First-principles data

Ag₃NbS₃Se (space group R3m), keeping the Ag₃VS₃Se lattice | DFT-HSE06 | computed Eg^dir: 2.901 eV
CaSbNO2 (space group Ima2), on the lattice of SrSbNO2 | DFT-PBEsol (remark: without LO-TO splitting) | highest optical phonon frequency at Γ: 766 cm^-1
LiCrBr4 (space group I-4) | PBEsol+DMFT | maximum long-time d-shell magnetic moment in the paramagnetic phase: 3.083 Bohr magnetons | max. instantaneous d moment: 3.256 Bohr magnetons
ZrNiCuAl (space group P-6m2) | DFT-PBEsol (remark: without LO-TO splitting) | highest optical phonon frequency at Γ: 342 cm^-1
V₂S₅ (space group P2₁/m), under biaxial strain of +1% in the (001) plane | r²SCAN+rVV10 | total energy per atom referenced to zero strain: 1.301 meV/atom | mean in-plane stress σ∥ (positive = tensile): 1.035 GPa
MgY₃N (space group Pmmm) | r²SCAN+SOC | mean atomic volume: 23.7 Å3/atom
Ag₅Cu₃ (space group P4/mmm), under uniaxial strain of +1.5% in the [110] direction | DFT-r2SCAN | unit cell dimension a: 2.893 Å | unit-cell parameter c: 14.49 Å | mass density: 9.996 g/cm³ | avg. NN distance rNN: 2.671 Å | shortest bond length from Ag to its first coordination sphere: 2.676 Å | d_max from Ag to its first coordination shell: 3.110 Å
CsYIn₂I₂Br₄ (space group P1) | DFT-r2SCAN | average ε∞: 3.971 | isotropically averaged refractive index n(λ → ∞): 1.993
SrPbCl₄ (space group P4/mmm), keeping the BaPbCl₄ lattice | DFT (LDA) | computed Eg^dir: 3.533 eV
ordered Cd₀.₂₅Zn₀.₇₅Se₀.₇₅Te₀.₂₅ (space group R3m) | optB88-vdW (remark: doubtful: it includes the strain energy of another functional's geometry) | heat of formation: -0.60 eV/atom
ZnN₂F₂ (space group C2/m) | DFT (LDA) | computed bandgap: 4.59 eV
Ca2La4CoNi3 (space group Cm), +1% biaxial strain in the (001) plane | PET-OMat-S (machine-learned potential) | lowest optical-branch frequency at the BZ center (negative for an imaginary mode): 51.26 cm^-1